Compound & Symmetry & Functional & Volumetric mass density [g cm⁻³] & Formation energy ΔEcp relative to the most competing phases [meV per atom] & Cohesive energy per atom [eV atom⁻¹] \\
\hline
BaV2F6 & P63/mcm, #193 & r²SCAN & 4.05 & 28 & 5.26 \\